Calculated properties

| Formula | Space group | System | Theory | Average volume per atom [Å³/atom] |
|---|---|---|---|---|
| YGe3N5 | P212121 | - | r2SCAN | 12.8 |
| ZrFeSn2 | Pmma | - | r2SCAN | 20.3 |
| CaZnHf2N4 | Pm | - | r2SCAN | 12.4 |
| TaCuAl | Cmcm | nonmagnetic calculation | r2SCAN | 14.3 |